SnGeSe4 (Cmmm)
functional: DFT (r2SCAN)
formation energy: -0.06 eV per atom

MoReS₂Se₂ (P3m1)
functional: rSCAN
remark: doubtful: it includes the strain energy of another functional's geometry
formation energy: -0.53 eV per atom

Pb₂SSe (R3̄m)
functional: DFT-PBE
formation energy: -0.55 eV per atom

TaW₃ (Fm3̄m)
functional: DFT-PBEsol
formation energy: -0.09 eV per atom

Ni₂GeSi (P2₁)
functional: DFT-PBEsol
formation energy: -0.34 eV per atom

SmFe₂SiC (Cmcm)
functional: DFT-PBE
formation energy: -0.47 eV per atom

ZrWC₂ (P6̄m2)
functional: DFT (r2SCAN)
formation energy: -0.50 eV per atom

Ba₃Mn₄Hg₆In (Immm)
functional: DFT-PBE
formation energy: -0.01 eV per atom

PtCu₅Al₂ (R3̄m)
functional: DFT-PBE
formation energy: -0.27 eV per atom

In₄SeS₃ (P3m1)
functional: PET-OMAD-S+D3(BJ) (machine-learned potential)
formation energy: -0.54 eV per atom

Ge6SSe3Te2 (Pm)
functional: DFT (LDA)
formation energy: -0.18 eV per atom

HfTi₂N₃ (I4/mmm)
functional: PET-MAD-S 1.6 (machine-learned potential)
formation energy: -1.96 eV per atom

SiGeC₄P₈ (P4̄3m)
functional: DFT-PBE
formation energy: 1.35 eV per atom

CdZnNb2O7 (C2)
functional: MACE-MPA-0+D3(BJ) (machine-learned potential)
formation energy: -2.20 eV per atom

NiCuIn2 (P2/m)
functional: DFT (LDA)
formation energy: -0.11 eV per atom

SrAu5 (P6/mmm)
functional: DFT (r2SCAN)
remark: doubtful: it includes the strain energy of another functional's geometry
formation energy: -0.46 eV per atom

Li₂SnMoO₆ (R3̄)
functional: TPSS
remark: doubtful: it includes the strain energy of another functional's geometry
formation energy: -1.92 eV per atom

TaNbO₅ (Imma)
functional: DFT-PBEsol
remark: doubtful: it includes the strain energy of another functional's geometry
formation energy: -2.84 eV per atom

VNb₂MoSi₈ (P4/mmm)
functional: DFT (r2SCAN)
remark: doubtful: it includes the strain energy of another functional's geometry
formation energy: -0.40 eV per atom

PbInO₃ (Pm3̄m)
functional: rSCAN
remark: doubtful: it includes the strain energy of another functional's geometry
formation energy: -1.09 eV per atom

CdHgSeTe (Pmm2)
functional: DFT (r2SCAN)
remark: doubtful: it includes the strain energy of another functional's geometry
formation energy: -0.42 eV per atom

β-quartz GeO₂
functional: DFT-PBEsol
formation energy: -1.53 eV per atom
lab value: GeO2 (hexagonal, P3121): formation enthalpy = -552.3 kJ/mol (298 K)

NbW2SnSi5 (Cm)
functional: rev-vdW-DF2
formation energy: -0.08 eV per atom

BaC₂ (R3̄m)
functional: WC
formation energy: 0.15 eV per atom
lab value: BaC2 (I4/mmm): formation enthalpy = -0.259 eV/atom (298.15 K)